Simulation summary

| formula | space group | functional | result |
|---|---|---|---|
| ordered In0.875Al0.125Sb0.875As0.125 | #6 | r²SCAN | E_form -0.25 eV atom⁻¹ |
| Cd2SnMgO4 | P4mm | HSE06 | calculated E_gap 0.98 eV |
| TiNiGeSi | Pm | TPSS | N(E) within ~0.2 eV of EF 0.586 states/eV per atom |
| CuVBr2F | #10 | r²SCAN | mean atomic volume 20.5 Å³/atom |